[Mg(NH2OH)(OH)(H2O)4]+ (solvent: water), octahedral, singlet, ligand bound by 1 amine N, protonated at O on N; ligand, in any protonation state: hydroxylamine / ωB97M-V/SMD//B3LYP-D4 with no outer waters / intrinsic atomic orbital charge on Mg: 1.65 e / intrinsic atomic orbital charge on the NH2OH ligand: -0.08 e / mean intrinsic atomic orbital charge per water ligand: 0.05 e / intrinsic atomic orbital charge on the hydroxide ligand: -0.77 e / intrinsic atomic orbital charge on the most positive H: 0.433 e
[Mg(NH3)(OH)(H2O)4]+ (solvent: water), singlet with an octahedral ligand arrangement / ωB97M-V/SMD//B3LYP-D4 with no outer waters / intrinsic atomic orbital charge on Mg: 1.65 e / intrinsic atomic orbital charge on the ammonia ligand: 0.07 e / mean intrinsic atomic orbital charge per water ligand: 0.05 e / intrinsic atomic orbital charge on the hydroxide ligand: -0.90 e / intrinsic atomic orbital charge on the most positive H: 0.429 e